Calculated properties

| compound | space group | theory | calculated band-gap energy [eV] | experimental value |
|---|---|---|---|---|
| WO3 | P6322 | HSE | 2.40 | WO3 (P21/c): band gap 2.8 eV (approximate) |
| GaVSe4 | P-1 | PBEsol+DMFT | 0.00 | - |